Calculated properties

| Crystal | Symmetry | Case | Method | Remark | Result |
|---|---|---|---|---|---|
| beta-Ge3N4 | P63/m | neutral Ge vacancy, 28-atom cell | DFT (PBEsol) | - | net spin magnetization integrated over the cell 4 μB |
| TiSiC2 | P3m1 | Ta substituting for Ti (site 1 of 2), 1 in 8 | DFT (PBEsol) | doubtful | net spin magnetization integrated over the cell 0.063 μB; maximum spin magnetic moment on a single atom 0.006 μB |
| barium silicide (BaSi<sub>2</sub>) | #62 | indium substitutional on silicon (site 3 of 3), 1-in-16 replacement | DFT (PBEsol) | doubtful | net spin magnetization integrated over the cell 0.219 μB; maximum spin magnetic moment on a single atom 0.030 μB |
| Ge1 N4 Si2 | #11 | sulfur substitutional on nitrogen (site 4 of 4), 1-in-16 replacement | DFT (PBE) | - | net spin magnetization integrated over the cell 0.999 μB; maximum spin magnetic moment on a single atom 0.086 μB |
| Ba2 O6 Sn1 Ti1 | #225 | neutral barium vacancy, 30-site supercell | DFT (PBEsol) | doubtful: the moment doesn't fit the electron count, so bands are partly filled on this k-mesh | net spin magnetization integrated over the cell 0.947 μB; maximum spin magnetic moment on a single atom 0.075 μB |
| reidite (ZrSiO4) | I41/a | neutral Zr vacancy, 24-atom cell | DFT-LDA | - | net spin magnetization integrated over the cell 4 μB; maximum spin magnetic moment on a single atom 0.890 μB |
| Cd1 Hg1 Mg1 Se3 | #156 | neutral magnesium vacancy, 24-site supercell | r2SCAN meta-GGA | doubtful: the moment doesn't fit the electron count, so bands are partly filled on this k-mesh | net spin magnetization integrated over the cell 1.219 μB; maximum spin magnetic moment on a single atom 0.148 μB |
| Co1 F4 Na1 | #65 | oxygen substitutional on fluorine (next to 1 Co), O doping level: 25% | r2SCAN meta-GGA | - | net spin magnetization integrated over the cell 3 μB; maximum spin magnetic moment on a single atom 2.053 μB |
| β-trisilicon tetranitride | - | neutral silicon vacancy, 28-site supercell | DFT (PBEsol) | doubtful: the moment doesn't fit the electron count, so bands are partly filled on this k-mesh | net spin magnetization integrated over the cell 3.473 μB; maximum spin magnetic moment on a single atom 0.653 μB |
| InAlPAs | R3m | neutral As interstitial, 32-atom cell | r2SCAN meta-GGA | doubtful | net spin magnetization integrated over the cell 0.111 μB; maximum spin magnetic moment on a single atom 0.024 μB |
| Ag5 Cl2 P1 S4 | #38 | antimony substitutional on sulfur (4-fold site), 1-in-12 replacement | DFT (PBE) | doubtful | net spin magnetization integrated over the cell 0.333 μB; maximum spin magnetic moment on a single atom 0.131 μB |
| chalcostibite copper antimony disulphide | - | manganese substitutional on copper, 1-in-8 replacement | DFT-LDA | doubtful: the moment doesn't fit the electron count, so bands are partly filled on this k-mesh | net spin magnetization integrated over the cell 4.883 μB; maximum spin magnetic moment on a single atom 4.474 μB |
| cubic barium difluoride | - | cesium substitutional on barium, Cs doping level: 12.5% | PBEsol+D3 | - | net spin magnetization integrated over the cell 0.999 μB; maximum spin magnetic moment on a single atom 0.089 μB |
| KFeSe2 | C2/c | neutral K vacancy, 32-atom cell | RPBE | doubtful | net spin magnetization integrated over the cell 0.092 μB; maximum spin magnetic moment on a single atom 3.119 μB |
| As1 Ga1 In1 Sb1 | #160 | neutral arsenic vacancy, 28-site supercell | DFT (PBEsol) | doubtful | net spin magnetization integrated over the cell 0.074 μB; maximum spin magnetic moment on a single atom 0.011 μB |
| YAl7N8 | Cmmm | C substituting for N (site 2 of 3), 12.5% C | DFT (PBEsol) | doubtful | net spin magnetization integrated over the cell 0.308 μB; maximum spin magnetic moment on a single atom 0.079 μB |
| Cd1 S1 Se1 Zn1 | #156 | antimony substitutional on selenium (next to 1 Cd and 3 Zn), 1-in-8 replacement | PBE+D3(BJ) | doubtful: the moment doesn't fit the electron count, so bands are partly filled on this k-mesh | net spin magnetization integrated over the cell 0.556 μB; maximum spin magnetic moment on a single atom 0.295 μB |
| potassium aluminium tetrafluoride (KAlF<sub>4</sub>) | #127 | neutral potassium vacancy, 24-site supercell | PBE+D3 | - | net spin magnetization integrated over the cell 1.002 μB; maximum spin magnetic moment on a single atom 0.078 μB |
| Hf5 N8 Si1 | #216 | aluminum substitutional on hafnium (6-fold site), Al doping level: 10% | WC | doubtful: the moment doesn't fit the electron count, so bands are partly filled on this k-mesh | net spin magnetization integrated over the cell 0.596 μB; maximum spin magnetic moment on a single atom 0.088 μB |
| Al5 As1 Ga1 P5 | #25 | neutral phosphorus on the aluminum site (next to 1 As and 3 P), 24-site supercell | HSE06 hybrid DFT | doubtful | net spin magnetization integrated over the cell 0.000 μB |
| Cr2 Ge1 Se6 Si1 | - | neutral germanium on the chromium site in a sheet, 30-site supercell | r²SCAN+rVV10 | doubtful: the moment doesn't fit the electron count, so bands are partly filled on this k-mesh | net spin magnetization integrated over the cell 14.5 μB; maximum spin magnetic moment on a single atom 2.967 μB |
| orthorhombic tridymite (SiO2) | C2221 | neutral Si vacancy, 36-atom cell | DFT (PBE) | - | net spin magnetization integrated over the cell 2 μB; maximum spin magnetic moment on a single atom 0.839 μB |
| Ge7 Si1 | #35 | manganese substitutional on germanium (site 4 of 4), -1% biaxial strain in the (110) plane, 1/28 doping | DFT (PBEsol) | - | net spin magnetization integrated over the cell 3 μB; maximum spin magnetic moment on a single atom 2.948 μB |
| Bi1 Sb3 Te6 | - | chlorine substitutional on tellurium (site 2 of 6) in a sheet, 1-in-12 replacement | DFT (PBE) | doubtful | net spin magnetization integrated over the cell 0.295 μB; maximum spin magnetic moment on a single atom 0.019 μB |
| CsAsSe2 | P21/c | neutral As vacancy (site 1 of 2), 32-atom cell | DFT (PBEsol) | doubtful | net spin magnetization integrated over the cell 0.334 μB; maximum spin magnetic moment on a single atom 0.085 μB |
| Al4 P3 Sb1 | #38 | neutral phosphorus vacancy (site 1 of 2), 32-site supercell | DFT (PBE) | doubtful | net spin magnetization integrated over the cell 0.040 μB; maximum spin magnetic moment on a single atom 0.002 μB |
| InGaP2 | Pmn21 | neutral P vacancy (next to 1 Ga and 3 In), under -2.25% of biaxial strain in the (001) plane, 32-atom cell | DFT-LDA | doubtful | net spin magnetization integrated over the cell 0.380 μB; maximum spin magnetic moment on a single atom 0.096 μB |
| Br1 Cl2 Na3 | #139 | neutral chlorine vacancy, 30-site supercell | PBEsol+D3 | - | net spin magnetization integrated over the cell 1 μB; maximum spin magnetic moment on a single atom 0.149 μB |
| Cd1 In4 Mg1 S8 | #216 | zinc substitutional on indium, Zn doping level: 12.5% | DFT-LDA | doubtful: the moment doesn't fit the electron count, so bands are partly filled on this k-mesh | net spin magnetization integrated over the cell 0.813 μB; maximum spin magnetic moment on a single atom 0.058 μB |
| GeSi3 | P3m1 | As substituting for Si (site 8 of 9), 1 in 36 | DFT (PBE) | doubtful: the moment doesn't fit the electron count, so bands are partly filled on this k-mesh | net spin magnetization integrated over the cell 0.731 μB; maximum spin magnetic moment on a single atom 0.022 μB |
| YSc2In2N5 | I4mm | Ti substituting for Sc (site 2 of 2), 25% Ti | vdW-DF-C09 | doubtful | net spin magnetization integrated over the cell 0.255 μB; maximum spin magnetic moment on a single atom 0.149 μB |
| half-Heusler titanium cobalt antimonide | - | tin substitutional on antimony, 1-in-8 replacement | TPSS | doubtful | net spin magnetization integrated over the cell 0.002 μB; maximum spin magnetic moment on a single atom 0.000 μB |